Simulation summary

Task: estimate the HSE06 hybrid DFT result for the Si-on-C substitutional center near the interface of SiO2 with the polar basal planes of 4H-SiC (5.8 Å into 4H-SiC from interface 2 (C face, (000-1), 4H-SiC/SiO2), site bonded to 4 Si) (remark: one site in one model; one charge is only metastable; this method missed its lab check).
Answer: vertical level above valence band of 4H-SiC (charge +2 to +1) 0.04 eV, relaxation energy after the vertical transition (charge +2 to +1) 0.28 eV and mass-weighted displacement ΔQ between the charge states (+2/+1) 0.8 amu^½ Å